Relaxed structures from a DFT study of Si on P's site at the perfect screw dislocation in GaP (F-43m)

They can include metastable forms and reference structures, such as a clean host or a free molecule. Learned potentials proposed many of the starting structures, and made any amorphous part.

The defect in the dipole's cell (Ga288P287Si, charge -1), relaxed in r2SCAN:
576
Lattice="20.4179 -18.8984 1.9269 19.8643 18.8984 -1.9277 0 0 15.4207" pbc="T T T"
Ga 28.945 9.837 -0.937
P 13.312 8.983 -0.714
P 26.705 9.098 -0.727
Ga 13.307 6.626 -0.644
Ga 15.539 9.781 -0.566
Ga 24.45 13.035 -0.573
P 17.797 5.886 -0.481
P 24.483 5.942 -0.541
Ga 20.019 6.696 -0.466
P 20.009 9.056 -0.507
Ga 22.234 9.864 -0.546
P 15.539 12.135 -0.531
P 22.224 12.226 -0.487
Ga 17.753 12.958 -0.451
Ga 17.826 3.529 -0.34
P 17.732 15.316 -0.314
Ga 19.941 16.137 -0.283
Ga 39.166 0.383 0.036
P 19.888 18.491 -0.02
Ga 5.565 0.461 0.098
Ga 28.85 0.51 0.21
P 24.701 -3.514 0.375
Ga 13.575 -2.842 0.368
P 5.476 2.808 0.371
Ga 34.586 3.467 0.409
Ga 26.927 -2.699 0.458
P 32.358 2.643 0.582
Ga 7.7 3.559 0.609
Ga 11.348 -6.052 0.743
P 11.393 -3.733 0.662
P 7.701 5.929 0.711
P 29.223 -6.672 0.809
Ga 30.081 6.684 0.868
P 9.94 9.041 0.949
P 30.081 9.05 0.945
Ga 9.933 6.676 1.028
P 9.088 -6.699 1.073
Ga 31.444 -5.892 1.148
P 31.421 -3.5 1.236
Ga 27.835 3.668 1.242
P 27.827 6.001 1.168
Ga 12.18 9.79 1.165
Ga 25.59 9.883 1.24
P 12.238 2.68 1.295
P 14.44 5.856 1.327
P 25.591 12.25 1.309
Ga 16.667 6.653 1.426
Ga 23.367 6.726 1.394
P 16.661 9.012 1.377
P 23.36 9.088 1.366
Ga 18.882 9.824 1.422
Ga 14.408 12.937 1.373
P 4.555 -3.499 1.52
Ga 33.671 -2.795 1.51
Ga 6.766 -2.661 1.452
P 10.303 -0.551 1.502
P 25.628 2.797 1.52
Ga 14.454 3.495 1.471
P 21.143 5.917 1.469
P 18.872 12.183 1.47
Ga 21.092 12.994 1.465
P 18.95 2.74 1.622
Ga 21.165 3.556 1.606
P 21.061 15.351 1.617
P 33.515 -0.446 1.841
Ga 12.441 0.355 1.846
Ga 25.585 0.425 1.829
P 16.822 -0.434 1.95
P 23.402 -0.38 1.912
Ga 2.207 0.422 1.931
Ga 19.027 0.387 1.899
Ga 35.765 0.35 1.922
P 6.689 -0.322 2.005
P 19.229 -16.155 2.205
Ga 21.439 -15.336 2.22
P 21.334 -3.547 2.202
Ga 16.885 -2.791 2.19
Ga 23.549 -2.727 2.24
P 14.671 -3.604 2.316
P 35.727 2.703 2.294
Ga 4.361 3.588 2.312
P 21.417 -12.975 2.353
Ga 16.934 -12.25 2.397
Ga 23.638 -12.17 2.425
P 16.93 -9.884 2.448
Ga 19.154 -9.077 2.399
P 19.145 -6.715 2.351
Ga 14.681 -5.964 2.445
Ga 21.367 -5.905 2.354
P 14.709 -13.057 2.493
P 23.637 -9.807 2.453
P 25.866 -6.637 2.509
P 28.129 -3.48 2.52
Ga 10.196 -2.8 2.499
Ga 25.862 -8.999 2.581
P 8.825 2.888 2.622
Ga 31.224 3.497 2.621
Ga 12.457 -9.109 2.655
P 12.459 -6.752 2.668
Ga 28.108 -5.855 2.681
P 31.219 5.869 2.73
Ga 28.891 0.559 2.829
Ga 8.746 0.567 2.895
Ga 28.95 9.854 2.92
P 11.079 5.873 3.022
P 32.602 -6.753 3.074
Ga 7.963 -5.862 3.06
P 28.968 2.881 3.123
Ga 11.078 3.502 3.12
Ga 26.712 6.736 3.144
P 13.3 9.019 3.144
P 26.711 9.099 3.141
P 7.987 -3.484 3.219
Ga 30.345 -2.794 3.237
Ga 13.309 6.653 3.213
P 24.485 5.948 3.317
P 20.008 9.048 3.347
Ga 15.532 9.799 3.284
Ga 22.232 9.857 3.309
P 15.523 12.16 3.317
Ga 24.449 13.025 3.276
P 34.813 -3.604 3.424
Ga 24.506 3.586 3.437
P 17.792 5.873 3.375
Ga 20.014 6.687 3.388
P 22.225 12.217 3.366
Ga 17.745 12.966 3.403
Ga 3.408 -2.724 3.506
P 15.589 2.701 3.456
Ga 17.813 3.513 3.516
P 17.717 15.325 3.546
Ga 37.026 -2.791 3.553
P 22.289 2.776 3.552
Ga 19.93 16.142 3.576
P 26.83 -0.324 3.739
P 3.273 -0.378 3.839
P 20.147 -0.407 3.848
P 36.966 -0.433 3.795
Ga 15.629 0.356 3.818
Ga 22.338 0.421 3.82
Ga 39.169 0.384 3.848
P 19.848 18.497 3.841
P 13.382 -0.458 3.919
Ga 32.59 0.348 3.902
Ga 5.45 0.428 3.92
P 22.568 -16.122 4.125
P 18.007 -3.581 4.13
Ga 20.22 -2.761 4.103
Ga 18.084 -15.385 4.16
P 24.696 -3.498 4.226
Ga 13.524 -2.809 4.223
P 30.445 -0.55 4.239
P 5.488 2.8 4.229
P 18.064 -13.019 4.304
Ga 20.287 -12.208 4.288
P 20.281 -9.844 4.328
P 22.5 -6.673 4.306
Ga 18.028 -5.941 4.273
Ga 26.912 -2.662 4.292
Ga 34.592 3.488 4.283
P 24.76 -12.951 4.358
Ga 15.812 -9.11 4.392
Ga 22.507 -9.036 4.364
P 15.809 -6.748 4.358
Ga 24.727 -5.862 4.393
Ga 13.589 -12.27 4.464
Ga 26.984 -12.163 4.528
P 13.589 -9.91 4.534
P 26.985 -9.806 4.532
P 11.278 -3.508 4.498
P 32.375 2.679 4.456
Ga 7.69 3.675 4.505
Ga 11.299 -5.904 4.592
P 7.684 6.005 4.581
P 29.231 -6.697 4.669
Ga 30.075 6.671 4.716
Ga 29.222 -9.055 4.752
P 30.077 9.04 4.793
P 9.942 9.05 4.808
P 9.079 -6.674 4.934
Ga 9.938 6.688 4.883
Ga 31.494 -6.048 5
P 27.842 5.925 5.034
P 31.537 -3.731 5.079
Ga 27.847 3.551 5.135
Ga 12.18 9.795 5.054
Ga 25.579 9.888 5.093
P 12.226 2.632 5.18
P 14.433 5.839 5.178
P 16.658 9.01 5.222
P 23.355 9.084 5.223
P 25.575 12.247 5.168
Ga 14.407 12.931 5.246
Ga 6.787 -2.698 5.279
Ga 14.447 3.471 5.333
P 21.138 5.918 5.325
Ga 16.661 6.648 5.277
Ga 23.361 6.722 5.251
Ga 18.882 9.823 5.273
P 18.875 12.184 5.319
Ga 21.097 12.997 5.315
P 4.564 -3.514 5.367
Ga 33.722 -2.842 5.374
P 25.618 2.805 5.376
Ga 8.72 0.524 5.513
P 18.948 2.739 5.474
Ga 21.163 3.559 5.457
P 21.072 15.357 5.463
Ga 25.709 0.456 5.647
P 33.783 -0.488 5.699
P 16.817 -0.442 5.745
Ga 19.013 0.384 5.723
P 6.585 -0.372 5.792
P 23.487 -0.366 5.761
Ga 2.191 0.42 5.813
Ga 35.934 0.357 5.789
Ga 12.352 0.32 5.915
Ga 16.876 -2.796 6.03
P 19.224 -16.159 6.054
Ga 21.437 -15.345 6.069
P 14.665 -3.612 6.139
P 21.346 -3.539 6.064
Ga 23.563 -2.715 6.102
P 35.754 2.701 6.146
P 21.416 -12.983 6.206
P 19.15 -6.711 6.21
Ga 21.373 -5.9 6.212
Ga 4.356 3.585 6.151
Ga 16.938 -12.244 6.255
Ga 23.637 -12.175 6.28
P 16.933 -9.88 6.308
P 23.631 -9.814 6.306
Ga 19.157 -9.074 6.257
Ga 14.678 -5.972 6.285
P 28.09 -3.512 6.347
P 14.714 -13.044 6.359
Ga 25.86 -9.021 6.431
P 25.854 -6.66 6.358
P 8.822 2.763 6.412
Ga 12.452 -9.115 6.476
P 12.45 -6.753 6.464
Ga 28.087 -5.874 6.527
P 30.429 -0.569 6.543
Ga 31.186 3.498 6.509
Ga 10.195 -2.893 6.567
P 31.203 5.871 6.587
Ga 28.943 9.841 6.772
Ga 7.943 -5.873 6.928
Ga 30.343 -2.893 6.889
P 10.291 -0.569 6.909
Ga 11.04 3.501 6.95
P 11.066 5.866 6.872
P 32.595 -6.748 6.992
P 28.963 2.761 7.045
Ga 26.703 6.743 6.971
P 13.311 8.983 6.995
P 26.704 9.098 6.983
P 7.948 -3.51 7.107
Ga 13.307 6.626 7.065
Ga 15.537 9.784 7.137
Ga 24.449 13.034 7.138
P 17.797 5.887 7.23
P 24.482 5.942 7.169
Ga 20.019 6.696 7.245
P 20.008 9.057 7.204
Ga 22.233 9.864 7.165
P 15.535 12.139 7.169
P 22.224 12.226 7.224
P 34.807 -3.612 7.318
P 15.614 2.709 7.317
Ga 24.5 3.58 7.306
Ga 17.752 12.957 7.256
Ga 37.018 -2.795 7.428
Ga 3.422 -2.717 7.353
P 22.28 2.775 7.403
Ga 17.826 3.53 7.37
P 17.731 15.314 7.4
Ga 19.942 16.135 7.425
Ga 32.498 0.308 7.534
Ga 22.329 0.418 7.643
P 3.356 -0.367 7.691
P 20.12 -0.403 7.689
P 26.72 -0.374 7.662
P 36.959 -0.442 7.716
Ga 15.79 0.366 7.669
Ga 39.154 0.381 7.736
P 19.888 18.489 7.674
P 13.64 -0.485 7.756
Ga 5.569 0.46 7.806
P 22.557 -16.122 7.983
Ga 18.098 -15.376 8.018
P 17.991 -3.576 7.982
Ga 20.206 -2.758 7.953
Ga 28.861 0.519 7.952
Ga 20.291 -12.208 8.142
Ga 18.019 -5.937 8.126
P 24.703 -3.515 8.085
Ga 13.575 -2.841 8.079
P 5.476 2.806 8.081
Ga 34.583 3.461 8.13
P 18.071 -13.016 8.159
P 24.76 -12.952 8.216
P 20.283 -9.847 8.183
Ga 15.802 -9.106 8.248
Ga 22.507 -9.04 8.22
P 15.796 -6.741 8.213
P 22.499 -6.679 8.162
Ga 24.726 -5.873 8.248
Ga 26.93 -2.701 8.176
Ga 13.576 -12.257 8.324
P 32.362 2.628 8.283
Ga 7.7 3.557 8.319
Ga 26.979 -12.146 8.412
P 13.57 -9.886 8.389
P 26.984 -9.791 8.4
P 11.393 -3.733 8.373
P 7.7 5.926 8.422
P 29.222 -6.675 8.522
Ga 11.348 -6.052 8.454
Ga 29.227 -9.043 8.611
Ga 30.076 6.692 8.574
Ga 9.932 6.673 8.738
P 9.937 9.036 8.66
P 30.079 9.055 8.652
P 9.087 -6.697 8.783
Ga 31.442 -5.899 8.867
P 27.824 6.002 8.877
Ga 12.178 9.785 8.875
P 31.42 -3.508 8.959
P 12.238 2.68 9.006
Ga 27.833 3.669 8.953
P 14.439 5.857 9.037
Ga 25.59 9.883 8.95
P 25.59 12.251 9.02
Ga 16.665 6.657 9.134
Ga 23.366 6.726 9.105
P 16.657 9.016 9.084
P 23.36 9.088 9.077
Ga 18.88 9.826 9.132
Ga 14.408 12.934 9.079
P 4.555 -3.5 9.23
Ga 33.669 -2.804 9.241
Ga 6.766 -2.662 9.162
P 10.303 -0.551 9.213
P 25.626 2.796 9.229
Ga 14.454 3.496 9.181
P 21.142 5.918 9.18
P 18.869 12.185 9.181
Ga 21.089 12.995 9.175
P 18.949 2.74 9.333
Ga 21.164 3.556 9.316
P 21.058 15.353 9.327
P 33.508 -0.457 9.522
Ga 25.584 0.423 9.534
P 23.402 -0.382 9.618
Ga 2.206 0.42 9.632
Ga 12.441 0.356 9.556
Ga 19.027 0.387 9.608
P 16.821 -0.434 9.66
P 6.688 -0.323 9.716
Ga 35.761 0.347 9.651
P 19.221 -16.16 9.917
Ga 21.434 -15.341 9.93
P 21.333 -3.549 9.911
Ga 16.885 -2.791 9.9
Ga 23.548 -2.729 9.949
P 14.671 -3.604 10.026
P 35.721 2.7 10.013
Ga 4.359 3.585 10.021
P 21.412 -12.98 10.063
Ga 16.931 -12.255 10.109
Ga 23.634 -12.174 10.135
Ga 19.152 -9.081 10.109
P 19.144 -6.718 10.06
Ga 21.366 -5.907 10.064
P 14.705 -13.062 10.204
P 16.928 -9.889 10.158
P 23.633 -9.811 10.163
P 25.862 -6.641 10.219
Ga 14.681 -5.964 10.155
P 28.128 -3.484 10.232
Ga 10.195 -2.799 10.21
Ga 25.858 -9.002 10.291
P 8.825 2.887 10.333
Ga 31.216 3.509 10.34
Ga 12.456 -9.109 10.365
P 12.459 -6.752 10.379
Ga 28.103 -5.858 10.393
P 31.213 5.88 10.431
Ga 8.745 0.566 10.606
Ga 28.879 0.558 10.567
Ga 28.949 9.855 10.631
P 11.079 5.872 10.733
P 32.6 -6.761 10.787
Ga 7.962 -5.861 10.771
P 28.963 2.883 10.834
Ga 11.078 3.501 10.831
P 7.987 -3.484 10.93
Ga 13.308 6.653 10.924
Ga 26.711 6.737 10.855
P 13.299 9.018 10.855
P 26.711 9.1 10.851
Ga 30.343 -2.792 10.965
P 24.485 5.947 11.026
Ga 15.531 9.801 10.995
Ga 22.23 9.858 11.02
P 15.521 12.158 11.028
Ga 24.447 13.026 10.987
P 34.809 -3.621 11.144
Ga 24.505 3.586 11.146
P 17.79 5.876 11.084
Ga 20.014 6.689 11.098
P 20.006 9.05 11.058
P 22.223 12.219 11.076
Ga 17.741 12.969 11.115
Ga 3.405 -2.724 11.216
P 15.589 2.702 11.166
Ga 17.813 3.515 11.226
Ga 37.016 -2.787 11.266
P 22.288 2.776 11.261
P 17.713 15.327 11.258
Ga 19.924 16.145 11.287
P 26.813 -0.327 11.449
P 3.269 -0.378 11.545
P 36.99 -0.433 11.502
Ga 15.63 0.356 11.529
Ga 22.338 0.42 11.527
Ga 39.179 0.382 11.546
P 13.383 -0.458 11.63
P 20.146 -0.407 11.556
Ga 32.595 0.349 11.612
Ga 5.447 0.428 11.629
P 19.85 18.5 11.55
P 22.565 -16.124 11.833
P 18.007 -3.582 11.84
Ga 20.219 -2.762 11.812
Ga 18.079 -15.389 11.877
P 24.693 -3.501 11.936
Ga 13.524 -2.808 11.933
P 30.436 -0.547 11.944
P 5.487 2.799 11.938
P 18.061 -13.023 12.016
Ga 20.284 -12.211 11.999
P 20.279 -9.847 12.039
P 22.497 -6.675 12.016
Ga 18.028 -5.941 11.982
Ga 26.909 -2.666 12.003
Ga 34.584 3.482 12.011
P 24.757 -12.955 12.068
Ga 15.811 -9.11 12.102
Ga 22.504 -9.038 12.074
P 15.809 -6.749 12.067
Ga 24.724 -5.864 12.103
Ga 13.588 -12.271 12.177
Ga 26.98 -12.169 12.238
P 13.589 -9.91 12.243
P 26.979 -9.813 12.242
P 11.278 -3.508 12.208
P 32.36 2.693 12.161
Ga 7.689 3.674 12.215
Ga 11.299 -5.904 12.302
P 7.683 6.004 12.291
P 29.219 -6.711 12.378
Ga 30.075 6.672 12.428
Ga 29.214 -9.065 12.462
P 9.941 9.048 12.518
P 30.077 9.041 12.503
P 9.079 -6.673 12.645
Ga 9.936 6.687 12.594
Ga 31.479 -6.059 12.709
P 27.841 5.927 12.744
P 31.531 -3.756 12.786
Ga 27.844 3.553 12.848
Ga 12.178 9.794 12.766
Ga 25.58 9.888 12.804
P 12.225 2.632 12.891
P 14.433 5.84 12.889
P 16.656 9.012 12.935
P 23.355 9.084 12.933
P 25.575 12.247 12.878
Ga 6.785 -2.698 12.991
Ga 14.447 3.471 13.044
P 21.138 5.918 13.034
Ga 16.661 6.65 12.988
Ga 23.361 6.722 12.961
Ga 18.881 9.824 12.985
P 18.873 12.186 13.03
Ga 14.411 12.926 12.966
Ga 21.095 12.999 13.027
P 4.561 -3.513 13.078
Ga 33.705 -2.824 13.085
P 25.615 2.806 13.086
Ga 8.717 0.524 13.224
P 18.948 2.74 13.184
Ga 21.164 3.559 13.167
P 21.069 15.36 13.174
Si 33.8 -0.479 13.407
Ga 19.014 0.384 13.432
Ga 25.698 0.457 13.356
P 6.58 -0.372 13.503
P 16.817 -0.442 13.455
P 23.481 -0.366 13.471
Ga 2.19 0.42 13.523
Ga 35.944 0.362 13.503
Ga 12.352 0.319 13.625
Ga 16.876 -2.795 13.74
P 19.226 -16.16 13.766
Ga 21.436 -15.344 13.779
P 14.665 -3.612 13.849
P 21.345 -3.539 13.774
Ga 23.561 -2.716 13.811
P 21.416 -12.982 13.916
P 19.149 -6.71 13.92
Ga 21.373 -5.9 13.923
P 35.776 2.715 13.862
Ga 4.356 3.586 13.861
Ga 16.936 -12.243 13.968
Ga 23.637 -12.175 13.989
P 16.933 -9.878 14.018
P 23.63 -9.815 14.017
Ga 19.157 -9.072 13.968
Ga 14.679 -5.972 13.995
P 14.714 -13.045 14.071
Ga 25.858 -9.023 14.141
P 25.85 -6.662 14.068
P 28.085 -3.516 14.054
P 8.821 2.763 14.123
Ga 12.452 -9.115 14.186
P 12.451 -6.753 14.174
Ga 28.082 -5.875 14.234
P 30.425 -0.564 14.246
Ga 31.188 3.497 14.213
Ga 10.195 -2.894 14.278
P 31.203 5.872 14.299
Ga 7.943 -5.874 14.639
Ga 30.34 -2.882 14.579
P 10.29 -0.569 14.619
P 11.066 5.867 14.583
P 32.596 -6.75 14.7
Ga 11.039 3.501 14.66
Ga 26.705 6.743 14.683
P 7.947 -3.511 14.817
P 28.962 2.763 14.755
P 34.807 -3.63 15.026
P 15.615 2.709 15.027
Ga 24.5 3.581 15.018
Ga 37.006 -2.787 15.137
Ga 3.419 -2.715 15.065
P 22.281 2.775 15.114
Ga 32.542 0.351 15.235
P 3.351 -0.365 15.405
P 20.12 -0.403 15.4
P 26.704 -0.373 15.372
P 36.986 -0.434 15.43
Ga 15.79 0.366 15.379
Ga 22.329 0.418 15.355
P 13.64 -0.485 15.466
P 22.559 -16.12 15.693
Ga 18.103 -15.359 15.731
P 17.991 -3.575 15.693
Ga 20.206 -2.758 15.663
Ga 18.019 -5.936 15.837
P 18.08 -13.001 15.87
P 24.761 -12.95 15.926
Ga 20.297 -12.199 15.852
P 20.287 -9.84 15.893
Ga 22.51 -9.036 15.931
P 15.796 -6.74 15.924
P 22.5 -6.676 15.873
Ga 13.576 -12.256 16.034
Ga 15.802 -9.104 15.958
Ga 24.726 -5.872 15.958
Ga 26.98 -12.144 16.122
P 13.57 -9.884 16.099
P 26.986 -9.789 16.11
Ga 29.228 -9.04 16.32
